Calculations on C14 Laves phase Mg$_{2}$Cu$_{3}$Si with LAK yield a DOS near E$_{F}$ (about ±0.4 eV) of 0.217 states/eV per atom.